Simulation summary

Formula  System  Theory  Remark  Reactive chemisorption energy, gas-phase reference (negative = exothermic) [eV]
CoCp(CO)2 adsorbed on aminated monoclinic HfO2(001), with 3.8 bridging NH2 and 3.8 bridging OH per nm²  coverage 0.95 per nm², reacted: CoC7H7NO2 (with NH2 from the surface, on Hf)  ωB97M-V//r2SCAN+rVV10  not checked against measurements; the surface is metastable, as it has a lower form; other products may be lower  -0.75
Si<sub>2</sub>Cl<sub>6</sub>/GaN(10-10), clean surface  coverage 1.01 per nm², reacted: split into Si2Cl4 (on Ga and N) and 2 × Cl (on Ga), 2 Si-Cl bonds opened  RPBE-D3//r2SCAN+rVV10  not checked against measurements; other products may be lower  -4.52
SiH2(NHtBu)2 adsorbed on W(110), with half a layer of O in threefold hollows (2×1)  coverage 0.59 per nm², reacted: split into SiC8H21N2 (on O) and H (on W), 1 Si-H bond opened  vdW-DF2  not checked against measurements; other products may be lower  -1.46
GaEt3 adsorbed on bare rutile TiO2(110)  coverage 0.87 per nm², reacted: split into GaC4H10 (on O) and C2H5 (on O), 1 Ga-C bond opened  rev-vdW-DF2//r2SCAN+rVV10  not checked against measurements; electrons probably enter the slab's conduction band, so it's sensitive to the cell and method; depends on the slab's thickness; other products may be lower  -1.82
Cl<sub>2</sub> on the unpassivated (111) face of bixbyite-phase Y<sub>2</sub>O<sub>3</sub>  coverage 0.52 per nm², reacted: split into Cl (on O) and Cl (on Y), 1 Cl-Cl bond opened  ωB97M-V//r2SCAN+rVV10  not checked against measurements; other products may be lower  -2.95